Simulation summary

InGaZnO4 (amorphous), O atom (bonded to 1 In, 1 Ga and 1 Zn; to 1 In, 1 Ga and 2 Zn without the defect; 3.11 Å from the defect) at interstitial H (charge -1; as a hydroxyl; nearest metals Zn at 2.2 Å, Zn at 2.4 Å, In at 2.8 Å, Ga at 2.9 Å and Zn at 3.1 Å) by HSE06 on r2SCAN geometries (remark: such values missed their lab check; a learned potential made the glass; metals trap two of the electrons, and in HSE06 such forms are almost never as stable as charge +1; includes a lasting rearrangement of the glass) → ¹⁷O quadrupole coupling constant (C_Q) 5.16 MHz